Bi5SbSeTe8, sheet by DFT (LDA) -> ionization potential (IP) 5.4 eV
ZrSSe, sheet, +1.6% biaxial strain in its plane by DFT-PBEsol (remark: doubtful) -> ionization potential (IP) 5.9 eV
In3GaSe4, sheet, +4% biaxial strain in its plane by revPBE+D3 (remark: doubtful) -> ionization potential (IP) 5.4 eV
Bi2S3, sheet, on the lattice of Bi2Se3 by DFT (r2SCAN) -> ionization potential (IP) 6.8 eV
Mo2S5Se3W2, 2D slab, uniaxially strained in-plane by +2.4%, normal to a shortest lattice vector by DFT-PBEsol (remark: doubtful) -> ionization potential (IP) 5.4 eV
As2GePb, 2D slab by DFT-PBEsol (remark: doubtful) -> ionization potential (IP) 4.0 eV
magnesium iodide, 2D slab, uniaxially strained in-plane by +0.8%, normal to a shortest lattice vector by PBE+D3(BJ) -> ionization potential (IP) 6.3 eV
PtSnTe4, 2D slab, strained +1.2% along both in-plane axes by HSE03 -> ionization potential (IP) 5.1 eV
InS, sheet by DFT-PBEsol -> ionization potential (IP) 6.4 eV
GST124, 2D slab, uniaxially strained by +2% along a shortest lattice vector by DFT-PBE (remark: doubtful) -> ionization potential (IP) 4.6 eV
H2O2Zn, 2D slab, strained +0.5% along both in-plane axes by DFT-PBEsol -> ionization potential (IP) 3.8 eV
S3Se3Sn2Ti, 2D slab by SCAN (remark: doubtful) -> ionization potential (IP) 6.4 eV
Bi3SbTe6, sheet by DFT (r2SCAN) -> ionization potential (IP) 5.4 eV
gallium(II) sulfide, 2D slab, strained +4.5% along both in-plane axes by LAK -> ionization potential (IP) 6.4 eV
tin monoxide, 2D slab, uniaxially strained by +1% along a shortest lattice vector by PBE+D3(BJ) -> ionization potential (IP) 5.4 eV
C2SbV, 2D slab by HSEsol (remark: doubtful) -> ionization potential (IP) 6.4 eV
HfTiS4, sheet by DFT (LDA) -> ionization potential (IP) 6.3 eV
WMoSe4, sheet, +0.75% uniaxial strain in its plane, at right angles to a shortest lattice vector by DFT-PBE -> ionization potential (IP) 5.2 eV
BrGe2P, 2D slab, strained +1% along both in-plane axes by DFT-PBEsol -> ionization potential (IP) 5.5 eV
molybdenum disulfide, 2D slab by hybrid DFT (HSE06) -> ionization potential (IP) 6.3 eV
PbSe, sheet, +1% uniaxial strain in its plane, at right angles to a shortest lattice vector by hybrid DFT (HSE06) -> ionization potential (IP) 4.7 eV
ClPW, 2D slab, strained +1% along both in-plane axes by DFT-PBE (remark: doubtful) -> ionization potential (IP) 6.2 eV
molybdenum ditelluride, 2D slab, strained +0.5% along both in-plane axes by DFT (LDA) -> ionization potential (IP) 5.2 eV
HfS5SeSn2, 2D slab by optB88-vdW (remark: doubtful) -> ionization potential (IP) 6.8 eV